1. hydroxylated wurtzite ZnO(0001), with 5.6 bridging OH per nm², I atom (bonded to Zn of the surface; accepting an H bond from O; one of 2 alike) of reacted SiH2I2 (split into SiH2 (on O) and 2 × I (on Zn)), coverage 0.92 per nm²: r²SCAN+rVV10 (remark: the slab has an unscreened polarization field; other products may be lower) iodine–zinc bond distance to the surface 2.62 Å, r(H···A) as hydrogen-bond acceptor from O–H 2.86 Å, vertical distance above the highest heavy atom of the adsorbate-free surface 1.3 Å